{"compound": "zinc oxide ZnO", "space_group": "P6_3mc, No. 186", "system": "wurtzite-type, compressed along [10-10] with transverse and shear stresses relaxed to zero", "method": "r2SCAN", "distance between the Zn-O neighbours that the load stretches most (at 0% compressive strain) [Å]": 1.973, "distance between the Zn-O neighbours that the load stretches most (at 0.8% compressive strain) [Å]": 1.972, "distance between the Zn-O neighbours that the load stretches most (at 2% compressive strain) [Å]": 1.970, "distance between the Zn-O neighbours that the load stretches most (at 4% compressive strain) [Å]": 1.968, "distance between the Zn-O neighbours that the load stretches most (at 6% compressive strain) [Å]": 1.968, "distance between the Zn-O neighbours that the load stretches most (at 8% compressive strain) [Å]": 1.969}